DFT results

When PZT 50/50 (Pb₂ZrTiO₆) in I4/m (+3% biaxial strain in the (001) plane) is calculated with DFT (PBEsol), the strain perpendicular to the (001) plane is -2.043 %.

We ran DFT (PBEsol) on SrCuZnGe2 in I-4m2 (+0.75% biaxial strain in the (001) plane) (remark: doubtful) and found that its strain perpendicular to the (001) plane is -0.482 %.

When ordered In₀.₅Al₀.₅P in P-4m2 (-1% biaxial strain in the (001) plane) is calculated with DFT (PBE), the strain perpendicular to the (001) plane is 1.023 %.

When GaPSe₄ in I-4 (-1.2% biaxial strain in the (001) plane) is calculated with DFT (PBE), the strain perpendicular to the (001) plane is 1.163 %.

We ran DFT (PBEsol) on cristobalite-type BAsO4 in I-4 (-3% biaxial strain in the (001) plane) and found that its strain perpendicular to the (001) plane is 2.572 %.

When RhNiCu in I4mm (+1% biaxial strain in the (001) plane) is calculated with DFT (PBE) (remark: doubtful), the strain perpendicular to the (001) plane is -1.611 %.

We ran DFT (PBE) on Cu2OSe in P-4m2 (+0.8% biaxial strain in the (001) plane) and found that its strain perpendicular to the (001) plane is -0.659 %.

When ordered Fe₂As₀.₅P₀.₅ in P4mm (+1.2% biaxial strain in the (001) plane) is calculated with DFT (PBEsol), the strain perpendicular to the (001) plane is -0.891 %.

We ran DFT (PBE) on MgCd₂ZnTe₄ in I-4 (+0.5% biaxial strain in the (001) plane) and found that its strain perpendicular to the (001) plane is -0.613 %.

When Mn3Co6Ga2Si in I4/mmm (-0.5% biaxial strain in the (001) plane) is calculated with DFT (PBEsol), the strain perpendicular to the (001) plane is 0.641 %.

When dicobalt boride (Co₂B) in I4/mcm (-1.5% biaxial strain in the (001) plane) is calculated with DFT (PBE), the strain perpendicular to the (001) plane is 1.681 %.

When calcium metaniobate (CaNb₂O₆) in P4₂/mnm (-2.4% biaxial strain in the (001) plane) is calculated with DFT (r2SCAN), the strain perpendicular to the (001) plane is 1.604 %.

We ran DFT (PBE) on Sc₂InN₃ in I4/mmm (-1.5% biaxial strain in the (001) plane) and found that its strain perpendicular to the (001) plane is 1.208 %.

When BaLaCo₂O₆ in P4/mmm (-2% biaxial strain in the (001) plane) is calculated with DFT (PBEsol), the strain perpendicular to the (001) plane is 2.691 %.

We ran DFT (r2SCAN) on Pd₄Se in P-42₁c (-1% biaxial strain in the (001) plane) and found that its strain perpendicular to the (001) plane is 1.520 %.

We ran DFT (r2SCAN) on TiTaO4 in P-421m (-1.5% biaxial strain in the (001) plane) and found that its strain perpendicular to the (001) plane is 1.476 %.